Calculated properties

orthorhombic vanadium tantalum boride (VTa₃B₄) (Pmm2, no. 25); MACE-MPA-0 (machine-learned potential); mean atomic volume: 10.8 A^3/atom
trigonal GaIn₅N₃As₃ (P3m1, no. 156), at a pressure of 20 GPa; r2SCAN; relative volume variation: -12.84 %
orthorhombic PbCs₂ClI₃ (Immm, no. 71); PET-OMat-S (machine-learned potential); E_f: -1.43 eV per atom
cubic Mg-Mn-Co-Pt compound MgMnCoPt (F4̄3m, no. 216); HSE12; near-Fermi-level density of states (DOS, window half-width ≈ 0.4 eV): 0.389 states/eV per atom; DOS spin polarization near E_F: -47.03 %; highest spin moment of any atom: 4.161 μB
vacancy-ordered double perovskite SnCs₂Cl₆; WC (remark: doubtful); m_h* (harmonic average over directions): 1.415 m_e
γ-InSe (R3m), +2% uniaxial strain along [1-100]; rev-vdW-DF2; mean atomic volume: 30.1 A^3/atom
Cu3Ga2 (P-3m1); r2SCAN; near-Fermi-level density of states (DOS, window half-width ≈ 0.2 eV): 0.242 states/eV per atom
Cu2HgGeSeTe3 (Cm), +2.4% biaxial strain in the (001) plane; PBEsol; mean atomic volume: 27.0 A^3/atom
rhombohedral COSe (R3m, no. 160), +4.5% biaxial strain parallel to (101̄0); HSE06+D3; computed lowest direct bandgap: 5.587 eV; E(ε) − E(0): 2.468 meV/atom; mean in-plane stress σ_∥ (positive = tensile): 0.375 GPa
rhombohedral Cd₃Mg₂S₄Te (R3m, no. 160); TASK; computed bandgap energy: 1.78 eV
Rb2AgTlF6 (C2/m), -1% uniaxial strain along [100]; HSE06; maximum distance from F to its first-shell neighbors: 2.446 Å; mean strain normal to the load axis: 0.370 %
trigonal Ag-Cu-Ni-Sn compound Ag₂Cu₄Ni₃Sn₃ (P3m1, no. 156); PBEsol; cell parameter a: 4.310 Å; length of lattice vector c: 10.66 Å; crystallographic density D_x: 9.706 g/cm³; avg. NN distance r_NN: 2.555 Å
tetragonal thallium manganese tin telluride (Tl₂MnSnTe₄) (I4̄2m, no. 121); HSE06; highest spin moment of any atom: 4.481 μB
monoclinic AlB₂N₃ (Cm, no. 8); r2SCAN+rVV10; electron effective mass m*: 0.96 m_e
trigonal Nb₂TaS₃Se₃ (P3m1, no. 156); r2SCAN+D3(BJ); E_f: -1.09 eV per atom
C6H8O4 (P1), at 1 GPa; TASK (remark: doubtful); m_h* (harmonic average over directions): 4.486 m_e